Calculated properties

When neutral antimony on the indium site (SbIn) in tetragonal In2Al5Sb7 (space group I-4m2) (28 atoms per supercell) is calculated with r²SCAN, the average displacement of first-nearest-neighbor atoms away from the defect site is 0.148 Å and the maximum host-atom displacement Δr_max is 0.155 Å.
When a neutral vacancy on the titanium sublattice (VTi) (15-fold site) in orthorhombic Ti3SnN (space group Cmcm) (30 atoms per supercell) is calculated with r²SCAN, the average displacement of first-nearest-neighbor atoms away from the defect site is 0.060 Å and the maximum host-atom displacement Δr_max is 0.061 Å.
When a neutral vacancy on the boron sublattice (VB) (next to 6 Ir) in hexagonal Pu2Ir3Rh3B4 (space group P6/mmm) (24 atoms per supercell) is calculated with GGA-PBEsol, the average displacement of first-nearest-neighbor atoms away from the defect site is -0.032 Å and the maximum host-atom displacement Δr_max is 0.114 Å.
We ran r²SCAN on a neutral vacancy on the platinum sublattice (VPt) (site 1 of 5) in tetragonal MgHfPt14 (space group P4/mmm) (32 atoms per supercell) and found that its average displacement of first-nearest-neighbor atoms away from the defect site is -0.040 Å and its maximum host-atom displacement Δr_max is 0.069 Å.
We ran r²SCAN on a neutral vacancy on the chromium sublattice (VCr) in cubic CuCoCr4S8 (space group F-43m) (28 atoms per supercell) and found that its average displacement of first-nearest-neighbor atoms away from the defect site is 0.083 Å and its maximum host-atom displacement Δr_max is 0.108 Å.
We ran r²SCAN on a neutral C vacancy (site 1 of 6) in GeSi3C3Sn (space group P1) (32-atom cell) and found that its average displacement of first-nearest-neighbor atoms away from the defect site is 0.105 Å and its maximum host-atom displacement Δr_max is 1.225 Å.
We ran r²SCAN on neutral carbon on the germanium site (CGe) in monoclinic Sn2Si4C5Ge (space group P2) (48 atoms per supercell) and found that its average displacement of first-nearest-neighbor atoms away from the defect site is -0.269 Å and its maximum host-atom displacement Δr_max is 0.305 Å.
We ran r²SCAN on neutral nickel on the aluminum site (NiAl) in tetragonal NiAgAl2 (space group P4/mmm) (32 atoms per supercell) and found that its average displacement of first-nearest-neighbor atoms away from the defect site is -0.028 Å and its maximum host-atom displacement Δr_max is 0.150 Å.